PBEsol run on HfTiNiSi3 in Amm2 finished: E_f = -0.57 eV per atom
LDA run on Ru2Ni3Si5 in Cmmm, orthorhombic (remark: doubtful: it includes the strain energy of another functional's geometry) finished: E_f = -0.46 eV per atom
HSE06 run on ScMoO2 in R-3m, rhombohedral (remark: doubtful: it includes the strain energy of another functional's geometry) finished: E_f = -2.11 eV per atom
MACE-MPA-0 (machine-learned potential) run on Mn2Ge in P-62m (remark: doubtful: it relaxed to a cell whose proportions differ from the given one's by over 8%) finished: E_f = -0.10 eV per atom
PET-OMat-S (machine-learned potential) run on BaNi2Ga2 in I4/mmm finished: E_f = -0.25 eV per atom
r2SCAN+SOC run on HfRuSi in Pnma, orthorhombic finished: E_f = -0.97 eV per atom
OFR2 run on Au5Cu4 in I4/mmm, tetragonal (remark: doubtful: it includes the strain energy of another functional's geometry) finished: E_f = -0.03 eV per atom
PBEsol run on ScHfN2 in P4/mmm, tetragonal finished: E_f = -2.06 eV per atom
r2SCAN+rVV10 run on InGaB2As4 in P1, triclinic (remark: doubtful: it includes the strain energy of another functional's geometry) finished: E_f = -0.05 eV per atom
r2SCAN+SOC run on ScHfZrAl3 in Imm2, orthorhombic (remark: doubtful: it includes the strain energy of another functional's geometry) finished: E_f = -0.45 eV per atom
PET-OMAD-S (machine-learned potential) run on Ti2ZrMoC4 in R3m, rhombohedral finished: E_f = -0.70 eV per atom
PBEsol run on Mg6SeSTe4 in Cm, monoclinic (remark: doubtful: it relaxed to a cell whose proportions differ from the given one's by over 8%) finished: E_f = -0.97 eV per atom
r2SCAN run on LiP in P21/c finished: E_f = -0.61 eV per atom
MS-B86bl run on Ti7C2N5 in R-3m (remark: doubtful: it includes the strain energy of another functional's geometry) finished: E_f = -1.45 eV per atom
PBEsol run on Al6AsP5 in Cm, monoclinic finished: E_f = -0.55 eV per atom
PET-MAD-S 1.6 (machine-learned potential) run on SrCaPb4Sn2Te8 in I4/mmm, tetragonal finished: E_f = -0.82 eV per atom